Simulation summary

HSE06@PBE run on NaAg2PS4 [I-42m] finished: computed smallest direct gap = 3.156 eV
PET-OMat-S (machine-learned potential) run on intermetallic AgAu7CuSn2 [Cm], uniaxial strain ε = -0.75% along [100] finished: energy relative to the unstrained cell = 0.112 meV/atom, uniaxial stress, positive in tension = -0.241 GPa
HSE06 hybrid DFT run on Ba2SrFe3O9 [P-3m1], +1.5% shear strain between [11-20] and [1-100] finished: net magnetic moment = 0.80 μB per atom
DFT (PBEsol) run on titanium vanadium oxide (TiVO3) [Pm-3m] (remark: not the ground state) finished: lowest optical phonon at the zone centre (negative if imaginary) = -200.0 cm⁻¹
rev-vdW-DF2 run on cristobalite-type GeO2 [P41212] finished: shear modulus (Hill average) = 24.35 GPa, Young's modulus (Hill average) = 56.69 GPa, elastic constant C11 = 65.53 GPa, elastic constant C12 = 4.76 GPa, elastic constant C13 = 17.53 GPa [experimental value: GeO2 (amorphous, glass): Young's modulus 43.3 GPa; GeO2 (amorphous, vitreous): shear modulus 18.9 GPa (77 K)]
DFT-LDA run on KO [Cmce] finished: computed band gap = 2.56 eV
HSE06 hybrid DFT run on Ge3SiC2 [Cm] finished: computed band gap = 0.00 eV
DFT (PBEsol) run on CuSn6Sb2 [P-62m], on the lattice of CuIn6Sb2 (remark: doubtful) finished: density of states within about 0.2 eV of the Fermi level = 0.443 states/eV per atom